Calculated properties

(100)-oriented Ge3NiSr surface (space group #107), 4.3 Å thick layer
functional: PET-OMat-S (machine-learned potential)
surface energy σ: 0.69 J/m^2

(001)-oriented Nb8Ta3 surface (space group #12), 12.4 Å thick layer
functional: HSE12
remark: doubtful: it includes the strain energy of another functional's geometry
surface energy σ: 2.75 J/m^2

(11-20)-oriented Cu2Mg2Sn2Sr surface (space group #166), 11.2 Å thick layer
functional: PET-MAD-S 1.6 (machine-learned potential)
surface energy σ: 0.88 J/m^2

(11-20)-oriented AsHgP surface (space group #156), 5.2 Å thick layer
functional: PET-MAD-S 1.6 (machine-learned potential)
surface energy σ: 0.35 J/m^2

(001)-oriented AuBaMg2 surface (space group #63), 16.8 Å thick layer
functional: HSE06
remark: doubtful: it includes the strain energy of another functional's geometry
surface energy σ: 0.66 J/m^2

AuAsTe (space group C2/m), (001) surface, 11.8 Å film
functional: PET-MAD-S 1.6 (machine-learned potential)
surface energy σ: 0.34 J/m^2

(100)-oriented CuGa3Ir4 surface (space group #139), 4.2 Å thick layer
functional: PET-OMat-S (machine-learned potential)
surface energy σ: 1.69 J/m^2

(11-20)-oriented NiRhRu4 surface (space group #156), 5.3 Å thick layer
functional: r2SCAN
remark: doubtful: the cells may be in different spin or electronic states, so their differences needn't come from the stated change
surface energy σ: 3.12 J/m^2

(100)-oriented Ge3NbTa4 surface (space group #140), 10.1 Å thick layer
functional: HISS
remark: doubtful: it includes the strain energy of another functional's geometry
surface energy σ: 2.80 J/m^2

(100)-oriented GaRh3 surface (space group #139), 5.7 Å thick layer
functional: PET-MAD-S 1.6 (machine-learned potential)
surface energy σ: 2.16 J/m^2

RuFeP4 (space group P2/m), (110) surface, 4.9 Å film
functional: HISS
remark: doubtful: it includes the strain energy of another functional's geometry
surface energy σ: 1.22 J/m^2

(100)-oriented Pd2Si2Sr surface (space group #139), 8.5 Å thick layer
functional: HSE06
remark: doubtful: it includes the strain energy of another functional's geometry
surface energy σ: 1.04 J/m^2

YIr3 (space group C2/m), (100) surface, 12.9 Å film
functional: HSE06
remark: doubtful: it includes the strain energy of another functional's geometry
surface energy σ: 2.15 J/m^2

(100)-oriented BGeNaO4 surface (space group #82), 4.8 Å thick layer
functional: LAK
remark: doubtful: it includes the strain energy of another functional's geometry
surface energy σ: 0.63 J/m^2

(100)-oriented AsScSr surface (space group #139), 4.4 Å thick layer
functional: r2SCAN
surface energy σ: 0.81 J/m^2

(100)-oriented Ag2CdSiTe4 surface (space group #121), 9.4 Å thick layer
functional: PBEsol
surface energy σ: 0.50 J/m^2